[r2SCAN-D4//ωB97X-D3(BJ)] the gas-phase dissociative electron attachment e⁻ + CrO2(OH) → CrO(OH) + O⁻ (remark: not checked against measurements): 0 K thermochemical threshold energy = 3.77 eV
[ωB97X-D3(BJ)] gaseous La(OH), name: hydroxolanthanum: harmonic wavenumber of normal mode 1 of 4 in order of increasing frequency = 369 cm⁻¹, harmonic wavenumber of normal mode 2 of 4 in order of increasing frequency = 375 cm⁻¹, harmonic wavenumber of normal mode 3 of 4 in order of increasing frequency = 609 cm⁻¹, harmonic wavenumber of normal mode 4 of 4 in order of increasing frequency = 3965 cm⁻¹
[scalar-relativistic r2SCAN] an isolated pair of neutral Cr and Sr atoms, lowest electronic state found, positive if the Sr end is positive: dipole moment at R = 1.2 Å = -0.20 D, dipole moment at R = 1.3 Å = 0.03 D, dipole moment at R = 1.4 Å = 0.40 D, dipole moment at R = 1.5 Å = 0.92 D, dipole moment at R = 1.6 Å = 1.58 D, dipole moment at R = 1.8 Å = 4.35 D
[ωB97M-V//ωB97X-D3(BJ)] gas-phase dissociative electron attachment e⁻ + TiEtCl → TiCl + C2H5⁻ (remark: not checked against measurements): 0 K thermochemical threshold energy = 2.79 eV
[RPBE//r2SCAN+rVV10] surface-fluorinated wurtzite ZnO(101̄0), θ(F) = 11.9 nm⁻², reaction Zn* + F* + Ga(NMe2)3(g) → Zn(NMe2)* + GaF(NMe2)2(g) at a top Zn atom (originally bonded to 4 F and 1 O), 1.34 nm² cell (remark: not checked against measurements; the surface is metastable, as it has a lower form): reaction energy for uptake of the ligand = -0.08 eV
[r2SCAN on r2SCAN+rVV10 geometries] bare NiSi(010), in the setting Pnma, whose b is the shortest axis, surface Si atom (bonded to 4 Ni and Si, and to O of the adsorbate; level with the adsorbate-free surface's top heavy atom) beside intact adsorbed H2O, coverage 0.89 per nm² (remark: the thin slab distorts; the surface is metastable, as it has a lower form): net Bader charge of the silicon atom in the ground state = 0.71 e, Q_Bader of Si (final state, incl. core-hole charge) = -0.01 e
[r2SCAN ΔSCF on r2SCAN+rVV10 geometries] bare Cu(111), surface Cu atom (bonded to 9 Cu, and to C and W of the adsorbate; 0.1 Å above the adsorbate-free surface's top heavy atom; one of 2 alike) beside reacted W(CO)6 (split into C5O5W (on Cu) and CO (on Cu)), coverage 1.14 per nm² (remark: its lab check passed, but had no case like this; other products may be lower): Cu 2p3/2 XPS peak position on a Fermi-referenced binding-energy scale calibrated with one measured line = 932.76 eV, Cu 2p3/2 binding energy shift relative to the substrate peak = -0.04 eV, initial-state component of the Cu 2p3/2 binding energy shift with respect to the substrate line = -0.06 eV, Cu 2p3/2 XPS shift due to final-state effects, measured from the substrate's own peak = 0.02 eV
[HSE06//r2SCAN+rVV10] amorphous HfO2 with 6.7 OH per nm² (remark: one small patch, and a learned potential made the glass; a thin slab's edges, which may be those of its other face): valence band maximum relative to vacuum = -6.37 eV
[PBE0-D3(BJ)] the gas-phase reaction IrCl3 → IrCl2 + Cl (remark: not checked against measurements; spin-orbit coupling is treated only roughly): bond dissociation enthalpy, ΔH_298 = 249.5 kJ/mol, reaction entropy at 298 K and 1 bar = 103 J/(mol K)
[LAK ΔSCF on r2SCAN geometries] amorphous mixed oxide of indium, gallium and zinc in the atomic proportions 2:3:1, O atom (of those within 4 Å) whose 1s level changes most at interstitial H (charge -1) (remark: not checked against measurements; a learned potential made the glass; without the cell's charged background, about 0.2 eV higher per unit of positive charge; some sites include a lasting rearrangement of the glass; most sites probably have a lower form): mean O 1s binding energy of 8 sites minus that of all O atoms in the defect-free film = -0.50 eV, O 1s chemical shift with respect to the average O 1s binding energy in the defect-free film, lowest of 8 sites = -1.26 eV, O 1s core-level binding energy shift relative to the O average in the defect-free film (maximum over 8 sites) = 0.19 eV
[rev-vdW-DF2] SiH₂N(CH₃)₂ adsorbate on the silicon-terminated (112) face of tetragonal-phase WSi₂ (remark: this method missed its lab check): reaction energy of formation from gaseous CH₄, NH₃, SiH₄ and H₂ = -0.20 eV
[optB88-vdW//rev-vdW-DF2] reaction 5 Rh(acac)(CO)2(g) + 3 SiHCl3(g) + 11/2 H2(g) → Rh5Si3(s) + 5 CH3CCH(g) + 5 CH2CO(g) + 10 CO(g) + 9 HCl(g) + 5 H2O(g), acac: acetylacetonate (remark: this method missed its lab check, putting depositions too far uphill): electronic contribution to the reaction energy = 23.95 eV, reaction free energy at 200 °C with each gas at 1 bar = 7.20 eV, reaction free energy at 300 °C with each gas at 1 bar = 3.97 eV, reaction free energy at 400 °C with each gas at 1 bar = 0.79 eV
[r2SCAN with HSE06 band edges] sinoite (disilicon dinitride oxide), Fe at an interstitial site (Feᵢ) (remark: a lower state may be missing; less sure for a partly filled d or f shell; an unsure finite-size correction; the host's gap may be too narrow): (2+/+) double donor level above the valence band = 2.35 eV, (2+/+) double donor level below the conduction band = 4.26 eV, (2-/3-) triple acceptor level above the valence band = 6.01 eV, (2-/3-) triple acceptor level below the conduction band = 0.61 eV
[HSE06 (partly with r2SCAN force constants) + T-matrix and Boltzmann transport] B1 magnesium oxide, Cu at an interstitial site (Cuᵢ), charge +1, no free-carrier scattering, 1e20 defects/cm³, 300 K, relaxation-time approximation (remark: the same calculation in r2SCAN missed its lab check on dopants that give free carriers; the defect's scattering is probably a little low; may not be converged in the phonon mesh; rough, as an atom is too loosely held to be harmonic): frequency below which phonons contribute 50% of κL = 6.3 THz, phonon mean free path Λ corresponding to a normalized cumulative thermal conductivity of 50% = 24 nm
[r²SCAN] amorphous InGaZnO4 of low density (5.24 g/cm³), O atom (bonded to 2 In and 2 Zn; 3.36 Å from the defect) at an O vacancy holding one H (charge +1; as H on metal; the missing O was bonded to 1 In, 1 Ga and 1 Zn; nearest metals Ga at 1.6 Å, Zn at 2.1 Å, In at 2.5 Å, Zn at 3.0 Å and In at 3.6 Å) (remark: such values missed their lab check; a learned potential made the glass): electric quadrupole coupling constant C_Q of the O-17 nucleus = -3.34 MHz, electric-field-gradient (EFG) asymmetry η = 0.78
[harmonic transition-state theory on optB88-vdW//rev-vdW-DF2] reaction Si2* → 2 Si* on Si-terminated C54-TiSi2(111) (remark: the same calculation in rev-vdW-DF2 missed its lab check on barriers; the surface itself rearranges; the saddle has no imaginary mode on a rigid slab): lg(k_rev/s⁻¹) at 300 °C, site-normalised, unit coverages = 11.3
[optB88-vdW//rev-vdW-DF2] CCHC(C)CH(C)O(a) → CCHC(C)CHO(a) + C(a) on the ruthenium (101̄1) surface (remark: not checked against measurements): energy of reaction with all species adsorbed separately = -1.08 eV
[ωB97M-V//ωB97X-D3(BJ)] the gas-phase dissociative ionization e⁻ + Ir(O)H → IrO⁺ + H + 2 e⁻ (remark: not checked against measurements): 0 K thermochemical threshold energy = 12.33 eV
[rev-vdW-DF2] adsorbate-free α-Al₂O₃(0001), ordered monolayer of the sulfonic acid C8H18O3S (R-SO3H → RSO3* + H*, R = octyl, H* on a surface anion), 5.11 molecules per nm², 1 per cell (remark: this kind of calculation missed its lab check; such tilts were far too large): tilt angle of the tails relative to the surface normal = 32 degrees
[LDA] polar orthorhombic (Pca2_1) Hf₀.₅Zr₀.₅O₂, La on 6.25% of cation sites, Ge on 3.12% of cation sites, compensating O vacancies on 1.56% of O sites, stress-free, one quasi-random Zr15Hf14La2GeO63 cell (remark: not checked against measurements): Hill average of the bulk modulus, KH = 215 GPa, GH = 95 GPa
[r²SCAN] amorphous mixed oxide of indium, gallium and zinc in the atomic proportions 1:2:1, O atom (bonded to 2 In and 1 Ga; 2.86 Å from the defect) at an O vacancy holding two H (charge +2; as one H on metal and a hydroxyl; the missing O was bonded to 2 In, 1 Ga and 1 Zn; nearest metals Zn at 2.0 Å, Ga at 2.1 Å, In at 2.5 Å, In at 2.9 Å and Ga at 3.2 Å) (remark: such values missed their lab check; a learned potential made the glass): electric quadrupole coupling constant C_Q of the O-17 nucleus = 4.73 MHz, electric-field-gradient (EFG) asymmetry η = 0.39
[rev-vdW-DF2] the reaction CH2C* → CHC* + H* on Ni(111): C-H bond length in the transition state (breaking bond) = 1.34 Å, ν_imag of the transition state (magnitude, slab frozen) = 499 cm⁻¹, Q_ads^TS (Bader, net) = -0.64 e, ZPE(TS) − ZPE(reactant state) = -0.16 eV
[r2SCAN+rVV10] SiMe3(OMe) adsorbed on bare cubic TaN(100), distorted, coverage 0.65 per nm², intact (remark: the thin slab distorts; the surface is metastable, as it has a lower form; at best metastable, as a reacted form is lower in r2SCAN+rVV10): surface distortion energy = 0.13 eV, E_def(adsorbate) = 0.21 eV, adsorbate-surface interaction energy E_int at the adsorbed geometry = -1.59 eV, non-local dispersion part of the adsorption energy = -0.60 eV
[ωB97M-V//ωB97X-D3(BJ)] breakup of the gaseous Mn(CO)⁺ ion into a singly charged manganese cation and neutral CO (remark: not checked against measurements): 0 K dissociation energy = 0.45 eV